Calculated properties

Calculations on YPd2P2 (P4/nmm) with r2SCAN yield a density of 7.101 g/cc, a nearest-neighbor distance averaged over all atoms of 2.533 Å, a lattice constant a of 4.260 Å, a c lattice constant of 9.374 Å and a mean first-shell distance at the Pd site of 2.422 Å.

Calculations on cubic InRh2Fe (Pm-3m) with PBEsol yield a density of 10.68 g/cc, a nearest-neighbor distance averaged over all atoms of 2.600 Å and a lattice constant a of 6.163 Å.

Calculations on Fe4Pd3Ni (I4/mmm) (+1.6% biaxial strain in the (001) plane) with MGGAC yield a D(E) averaged from about 0.2 eV below to about 0.2 eV above E_F of 0.621 states/eV per atom, a spin polarisation near the Fermi level of -58.74 % and a largest local spin magnetic moment μ_spin of 3.175 Bohr magnetons.

With vdW-DF2, we obtain for tetragonal MnCd3S3Se (P4/mmm) (remark: not the ground state) a magnetization M of 0.62 μB per atom.